Simulation summary

[r2SCAN+rVV10] VTiMo₂Te₈ (Pmm2): lowest optical phonon at the zone centre (negative if imaginary) = 23.22 cm⁻¹
[hybrid DFT (HSE06)] Pt3Al (Pm-3m): volume = 14.6 Å³ per atom
[DFT-PBEsol] Al3Zr (P4/mmm): density of states within about 0.2 eV of the Fermi level = 0.675 states/eV per atom, Drude plasma energy (mean over directions) = 5.781 eV, Drude plasma energy (in the basal plane) = 5.774 eV, resistivity times mean free path, ρλ (mean over directions) = 9.493 10⁻¹⁶ Ω m², resistivity times mean free path, ρλ (in the basal plane) = 9.281 10⁻¹⁶ Ω m², resistivity times mean free path, ρλ (along c) = 9.948 10⁻¹⁶ Ω m²
[DFT-PBEsol] Ag₂CuIn (P4/mmm): formation energy = 0.02 eV per atom
[DFT-PBEsol] GaAlB₂N₄ (Amm2), -2.25% biaxial strain parallel to (001) (remark: without LO-TO splitting): highest zone-center phonon frequency = 970 cm⁻¹
[DFT (r2SCAN)] TiNbSi₄ (P1̄): volume = 14.6 Å³ per atom
[DFT-PBEsol] Rh₂CuAl (P4/mmm): elastic Debye temperature = 432.8 K
[DFT-PBEsol] LaScCu2O4 (P-3m1): bulk modulus = 120 GPa
[TPSS] CoPtGeSi (Pmc21): density of states within about 0.2 eV of the Fermi level = 0.227 states/eV per atom
[hybrid DFT (HSE06)] coesite (SiO₂), -1.2% biaxial strain parallel to (100): theoretical band gap = 7.82 eV [observed: unstrained SiO2 (phase not stated): band gap 9.0 eV (300 K)]
[DFT (r2SCAN)] LaTiBiO₆ (P312): volume = 14.3 Å³ per atom
[OFR2] MgCd2HgSe4 (I-42m): hole mass (harmonic mean over directions) = 0.240 m_e
[HISS] Sc₂AlP (Cmcm): theoretical band gap = 0.00 eV
[DFT-PBEsol] Zr₃AgAl₃Si₂ (P6̄2m) (remark: doubtful): resistivity at 300 K = 251.2 μΩ cm
[DFT (r2SCAN)] VPd₂Pt (P4/mmm): density = 13.04 g/cm³, mean distance to the nearest neighbour = 2.729 Å, mean distance from Pt to its 12 nearest neighbours = 2.744 Å, mean distance from Pd to its 12 nearest neighbours = 2.744 Å
[DFT-PBEsol] Zn₃PdAg (C2/c), at 2.5 GPa: density of states within about 0.2 eV of the Fermi level = 0.281 states/eV per atom